Computed values

Ta₃B₂ (space group P4/mbm) by hybrid DFT (HSE06) (remark: doubtful: it includes the strain energy of another functional's geometry) => formation energy -0.80 eV atom⁻¹
ZrIrAuZn (space group I-4m2) by hybrid DFT (HSE06) (remark: without LO-TO splitting) => maximum zone-center phonon frequency (no LO-TO splitting) 227 cm^-1
CdScInO₄ (space group Imma) by DFT (r2SCAN) => mass per unit volume 5.915 g/cm^3, avg. NN distance r_NN 2.145 Å, unit-cell parameter a 6.403 Å, lattice constant b 6.467 Å, c-axis length 9.117 Å, average bond length from In to its 6 closest atoms 2.182 Å
W₅Pt (space group Cmmm) by hybrid DFT (HSE06) => theoretical band gap 0.00 eV